Calculated properties

r2SCAN meta-GGA run on NiFeY2 (space group #109) finished: spin polarisation of a current along its best direction = 9 %, largest altermagnetic splitting = 0.64 eV, mean altermagnetic splitting = 0.097 eV, lead of the best altermagnetic order over the best other = 37.4 meV per magnetic atom
r²SCAN+U run on TaVO4 (space group I41md) (remark: not an altermagnet) finished: spin polarisation of a current along its best direction = 0.00 %, largest altermagnetic splitting = 0.00 eV, mean altermagnetic splitting = 0.000 eV
r2SCAN meta-GGA run on FeTbC (space group #131) finished: spin polarisation of a current along its best direction = 0.00 %, largest altermagnetic splitting = 0.00 eV, mean altermagnetic splitting = 0.000 eV, lead of the best altermagnetic order over the best other = -160.8 meV per magnetic atom
r²SCAN+U run on MoNbO4 (space group #109) (remark: not an altermagnet) finished: spin polarisation of a current along its best direction = 0.00 %, largest altermagnetic splitting = 0.00 eV, mean altermagnetic splitting = 0.000 eV
r2SCAN meta-GGA run on OsInO4 (space group #14) (remark: not an altermagnet) finished: spin polarisation of a current along its best direction = 0.00 %, largest altermagnetic splitting = 0.00 eV, mean altermagnetic splitting = 0.000 eV
r²SCAN+U run on CuNa2SiO4 (space group #84) (remark: not an altermagnet) finished: spin polarisation of a current along its best direction = 0.00 %, largest altermagnetic splitting = 0.00 eV, mean altermagnetic splitting = 0.000 eV
r2SCAN meta-GGA run on chromous sulfide (space group #194) finished: spin polarisation of a current along its best direction = 0.00 %, largest altermagnetic splitting = 0.00 eV, mean altermagnetic splitting = 0.000 eV, lead of the best altermagnetic order over the best other = -170.3 meV per magnetic atom
r²SCAN+U run on Pa2Ni3O8 (space group #12) (remark: not an altermagnet) finished: spin polarisation of a current along its best direction = 0.00 %, largest altermagnetic splitting = 0.00 eV, mean altermagnetic splitting = 0.000 eV
r²SCAN+U run on MoCu2O5 (space group #64) (remark: not an altermagnet) finished: spin polarisation of a current along its best direction = 0.00 %, largest altermagnetic splitting = 0.00 eV, mean altermagnetic splitting = 0.000 eV
r²SCAN+U run on Ti2LiO4 (space group #74) (remark: not an altermagnet) finished: spin polarisation of a current along its best direction = 0.00 %, largest altermagnetic splitting = 0.00 eV, mean altermagnetic splitting = 0.000 eV
r²SCAN+U+rVV10 run on molybdenum oxide tribromide (space group #102) finished: spin polarisation of a current along its best direction = 0.00 %, largest altermagnetic splitting = 0.00 eV, mean altermagnetic splitting = 0.000 eV, lead of the best altermagnetic order over the best other = 0.0 meV per magnetic atom
r2SCAN meta-GGA run on TmScMn2C2 (space group P-4m2) finished: spin polarisation of a current along its best direction = 44 %, largest altermagnetic splitting = 1.90 eV, mean altermagnetic splitting = 0.912 eV, lead of the best altermagnetic order over the best other = 13.3 meV per magnetic atom